PET-OMat-S (machine-learned potential) predicts that a Cd dopant on an Ag site (Cd(Ag)) in AgSe2O5 (space group P-1) (site fraction 1/4) (remark: doubtful: it includes the strain energy of another functional's geometry) has an energy of substitution of -2.06 eV.
PET-MAD-S 1.6 (machine-learned potential) gives Li substituting for Rh in Nb3Rh (space group Pm-3n) (1 in 8) an energy of substitution of 2.51 eV.